Calculated properties

At the RS-DDH level, the point defect As(Ti) in cubic perovskite SrTiO3 (1 in 8) (remark: doubtful: the moment doesn't fit the electron count, so bands are partly filled on this k-mesh) shows a computed width of the largest electronic gap close to EF of 3.073 eV, a computed HOMO-LUMO gap of 0.000 eV, a M_tot per cell of 0.750 μB and a maximum site-projected spin moment of 0.140 μB. When undoped SrTiO3 (Pm-3m) is measured, the band gap is 3.2 eV (298 K).
According to TM, cubic Mo3Pb [Pm-3n, #223] has a density of states within about 0.4 eV of the Fermi energy of 0.641 states/eV per atom.